DFT results

clean W(110), bis(cyclopentadienyl)dimethylhafnium adsorbed on a full inhibitor layer of butanethiol (bound by BuSH → C4H9S* + ½ H2; 6.1 per nm²), less one molecule per cell,, 1.48 nm² supercell by rev-vdW-DF2//r2SCAN+rVV10 (remark: not checked against measurements; the reference layer relaxed to a lower form) -> molecular adsorption energy, E(surface + molecule) − E(surface) − E(molecule) -0.52 eV
amorphous HfO₂ with 6.7×10¹⁴ OH/cm², reaction C6H15Si* + H2O → C6H16OSi + H* at a full inhibitor layer of butyl(dimethylamino)dimethylsilane (bound by SiMe2(nBu)(NMe2) + H* → SiC6H15* + C2H7N; 2.5 per nm²), 1.19 nm² supercell by r2SCAN+rVV10 (remark: this method missed its lab check on layers' densities and losses; one patch of a glass that a learned potential made; the saddle may be that of another motion) -> energy barrier with respect to the adsorbed state 1.24 eV, energy of the transition state with respect to the separated reactants 0.16 eV